* monoclinic SrCa2GeS4 (P2_1/c, #14): r2SCAN net magnetic moment 0.0 μB/atom
* Na2ReN3 (Cmc21): r2SCAN net magnetic moment 0.0 μB/atom
* orthorhombic FeCrO(PO4) (Pnnm, #58): r2SCAN+U net magnetic moment 0.0 μB/atom
* Ca2ZnAlO3(PO4) (P21): r2SCAN net magnetic moment 0.0 μB/atom